Computed values

Q: What does optB86b-vdW give for the NiAgIn<sub>2</sub>(010) surface in Imm2 (10.8 Å thick layer) (remark: doubtful: the cell's symmetry or starting geometry may have kept it from a lower structure)?
A: The density of states within about 0.2 eV of the Fermi level is 0.457 states/eV per atom.